DFT results

GGA-PBEsol predicts that a neutral vacancy on the germanium sublattice (site 2 of 4) in SnGe4S2Se3 [R3m] (supercell size: 40 atoms, reference: pure elements) has an E_f of 0.4 eV.
GGA-PBEsol predicts that a neutral vacancy on the zirconium sublattice in ZnCo2Zr [Fm-3m] (supercell size: 32 atoms, reference: pure elements) has an E_f of 4.2 eV.
r2SCAN meta-GGA predicts that a (110)-oriented Ni3Fe2Mn surface [Amm2] (6.1 Å thick) has a work function φ of 4.0 eV.
MACE-MPA-0 (machine-learned potential) gives a (100)-oriented CoCuLaP2 surface [I-4m2] (5.9 Å thick) a specific surface energy of 1.2 J/m^2.
r2SCAN meta-GGA predicts that neutral antisite germanium on the tin sublattice in SnGe7 [Imm2] (32-atom simulation cell) has an average outward movement of the atoms coordinating the defect site of -0.114 Å and a greatest distance moved by any host atom of 0.145 Å.
r2SCAN+rVV10 predicts that a (100)-oriented AuAgFr2Cl6 surface [I4/mmm] (7.2 Å thick) has a calculated smallest direct gap of 1.812 eV.
DFT-LDA predicts that a (101)-oriented ZnTi5Sb2 surface [I4/mcm] (11.4 Å thick) has a work function φ of 3.6 eV.
r2SCAN meta-GGA predicts that Ni4Rh [I4/mmm] (remark: doubtful) has a formation energy of 0.0 eV/atom.
PET-OMat-S (machine-learned potential) predicts that NiZn4P7 [P1] (dopant pair: middle) has a pair interaction energy E_int (negative values indicate attraction) of -0.287 eV.
r2SCAN meta-GGA predicts that a (110)-oriented barium vanadium sulfide surface [Cmc21] (11.5 Å thick) (remark: doubtful: this method may have relaxed the cell to another structure than the given one) has a net magnetic moment μ of 0.2 μB per atom.
SOGGA gives lithium-site sodium in BiTlLi2Cl6 [R-3] (substitution level 1/6) a calculated widest band gap in the vicinity of the Fermi level of 3.171 eV and a calculated occupied-unoccupied gap of 3.171 eV.
GGA-PBEsol gives Pd4ScBa2Sb3 [C222] an electronic density of states near the Fermi level (within about 0.4 eV) of 0.560 states/eV per atom.
r2SCAN+D3(BJ) gives a two-dimensional (2D) nanosheet of ThLi2Br6 [P-31m] (1-layer) a cleavage energy Ecl of 0.2 J/m^2.
rMS-RPBEl gives iridium-site cobalt in Ir2TaZr [P4/mmm] (substitution level 1/16) an electronic density of states near the Fermi level (within about 0.4 eV) of 0.714 states/eV per atom.
r2SCAN meta-GGA predicts that a (100)-oriented PbMgSe2 surface [C2/m] (4.0 Å thick) has a conduction band minimum below the vacuum level of 2.5 eV.
GAM predicts that Cr substituting for Pt in L10 NiPt [P4/mmm] (1 in 16) has an electronic density of states near the Fermi level (within about 0.4 eV) of 1.413 states/eV per atom, a spin polarization near EF of -44.90 %, a total spin moment per cell of 19.86 Bohr magnetons and a maximum atom-resolved spin moment of 2.673 Bohr magnetons.